Simulation summary

We ran r²SCAN on Si-site Al (site 4 of 5) in ordered Sn0.375Si0.625 (space group P3m1) (x_Al = 20%) and found that its a is 4.090 Å, its lattice constant c is 14.22 Å, its mean distance between the dopant and its 4 nearest neighbours is 2.533 Å and its change in average atomic volume is 2.712 %.